Simulation summary

## tetragonal zinc orthosilicate (Zn2SiO4) in I-42d
r2SCANh results
calculated bandgap: 4.4 eV
measured: Zn2SiO4 (willemite, R-3): band gap 5.4 eV